First-principles data

V_O–S complex near the a-La₂O₃/a-SiO₂ interface, z = 1.8 Å into amorphous La₂O₃, with z = 0 at interface 1 by HSE06 (remark: one site in one model; a metastable level; the passivant doesn't stay bonded at the defect; the defect moves or rebonds away from this site; includes a wider rearrangement of the stack; an unsure charge correction; its depth differs with its charge; this method missed its lab check) → +6/+5 trap level above the valence band edge of amorphous La₂O₃ 3.63 eV
V_O defect in the interface region of a-La₂O₃ on a-HfO₂, 1.3 Å from interface 1 in a-HfO₂, coordinated by 3 Hf and 1 La by TASK (remark: one site in one model; a metastable level in HSE06; not converged with the cell's size; the same calculation in HSE06 missed its lab check) → -1/-2 trap level above the valence band edge of amorphous La₂O₃ 3.71 eV